{"formula": "AlB2P2As", "sg": "I-4m2, #119", "xc": "DFT (PBEsol)", "C13 [GPa]": 74.29, "C33 [GPa]": 247.7, "C44 [GPa]": 99.27, "Hill-averaged Poisson ratio": 0.211, "theoretical Vickers hardness (H_v, empirical model) [GPa]": 13.35, "polycrystalline longitudinal sound velocity [km/s]": 8.397}